DFT results

Calculations on GaSiO3 (P-31m, trigonal) with HSE06 hybrid DFT yield a computed bandgap of 5.2 eV.
With DFT (PBEsol), we obtain for ZrGaAl2 (I4/mmm, tetragonal) a wavenumber of the lowest-lying optical phonon at the Brillouin zone centre (negative if imaginary) of 79.22 cm⁻¹.
With DFT (PBEsol), we obtain for InZrTe (P4/nmm, tetragonal) a N(E) within ~0.2 eV of EF of 0.524 states/eV per atom, a C11 of 47.30 GPa, a C12 of 58.38 GPa, a C13 of 13.87 GPa, a C33 of 39.43 GPa and a C44 of -11.14 GPa.
With PET-OMAD-S (machine-learned potential), we obtain for Ti2CuAl5 (P4/mmm, tetragonal) an arithmetic mean of the Voigt and Reuss shear moduli of 65.71 GPa, a VRH-averaged elastic modulus E of 162.4 GPa, a C11 of 160.7 GPa, a C12 of 92.41 GPa, a C13 of 61.33 GPa and a C33 of 172.2 GPa.
With HSE06 hybrid DFT, we obtain for TiNbAl6 (P4/mmm, tetragonal) a C33 of 265.3 GPa, a C44 of 111.3 GPa, a ν (Hill average) of 0.167, a polycrystalline longitudinal sound velocity of 8.188 km s⁻¹, a transverse elastic wave velocity in the polycrystal of 5.178 km s⁻¹ and an elastic Debye temperature θD of 677.3 K.
With r2SCAN meta-GGA, we obtain for B2NP (P3m1, trigonal) (under biaxial strain of +1% in the (10-10) plane) (remark: without LO-TO splitting) a maximum zone-center phonon frequency (no LO-TO splitting) of 943 cm⁻¹.
With v2-sregTM, we obtain for CoAuIn3 (P3m1) a N(E) within ~0.2 eV of EF of 0.357 states/eV per atom.
Calculations on B2 CaO with rigid-ion Morse (force field) yield a ΔE relative to the B1 phase of 214.7 meV/atom.